Computed values

[HSE06] SrI2 [Pbca]: computed bandgap = 4.87 eV
[r2SCAN] LaNiSiN [P4/nmm]: mean atomic volume = 15.2 Å3/atom